{"compound": "α-quartz SiO2", "space_group": "P3_221", "system": "Zr_{Si}–V_{O} pair, charge +1, spin 1/2, about C1 symmetry, nucleus: O with 2 Si at 1.59 to 1.65 Å, 1.59 Å from the atom with the most spin", "method": "HSE06", "remark": "this charge is never the stable one", "p-projected spin magnetization within the atom's PAW sphere [electrons]": 0.057}
{"compound": "baddeleyite-type HfO2", "system": "N_{O}–V_{O} pair, charge 0, spin 1/2, on the O site with 4 Hf at a mean 2.20 Å and the O site with 3 Hf at a mean 2.08 Å, about C1 symmetry, nucleus: O with 4 Hf at 2.15 to 2.28 Å, 6.05 Å from the atom with the most spin", "method": "HSE06", "p-projected spin magnetization within the atom's PAW sphere [electrons]": 0.004}